Simulation summary

| Formula | Symmetry | Theory | Remark | Result |
|---|---|---|---|---|
| rhombohedral LaNiO3 | - | r2SCAN+U | - | net spin moment 0.20 μB/atom |
| BaSrZnTe3 | Pnma | HSE06 hybrid DFT | - | calculated E_gap 2.05 eV |
| Sc2SbTe | R3m, no. 160 | r2SCAN+rVV10 | metallic, and in good metals electrons carry most of the heat | electronic part of the thermal conductivity (WF law, r2SCAN, 300 K) 13 W/m-K; B/G ratio 1.75; vl 4.69 km/s; transverse elastic wave velocity vt 2.67 km/s; average sound velocity 2.97 km/s; ΘD 301 K; κph,min 0.65 W/m-K |
| CuInGa2 | Cmcm, no. 63 | r2SCAN meta-GGA | - | R(450 nm) 83 %; R(550 nm) 84 %; R(633 nm) 85 %; R(650 nm) 85 % |
| Ca6In2NS | Fm-3m, no. 225 | r2SCAN+rVV10 | - | Vzz(Ca) -6.42 ×10²¹ V/m²; EFG asymmetry parameter η at the Ca site 0.00; absolute value of the nuclear quadrupole coupling constant of calcium 6.34 MHz; frequency of the uppermost Ca NQR line 1.36 MHz; Vzz(In) 0.051 ×10²¹ V/m²; EFG asymmetry parameter η at the In site 0.00 |
| MnRhIrAl | F-43m, no. 216 | r2SCAN meta-GGA | - | interband part of Im ε(ω) at a photon energy of 3 eV 15; interband part of Im ε(ω) at a photon energy of 5 eV 9.0 |
| YMg7 | Fm-3m, no. 225 | r2SCAN meta-GGA | - | interband part of Im ε(ω) at a photon energy of 0.5 eV 95; interband part of Im ε(ω) at a photon energy of 0.75 eV 49; interband part of Im ε(ω) at a photon energy of 1 eV 31; interband part of Im ε(ω) at a photon energy of 1.25 eV 21; interband part of Im ε(ω) at a photon energy of 1.5 eV 18; interband part of Im ε(ω) at a photon energy of 2 eV 13 |
| YZnSn | P63/mmc | r2SCAN meta-GGA | - | Sn 5p electron count per atom (filled states) 3.5; Sn 5p-band center vs. EF (occupied states) -2.69 eV |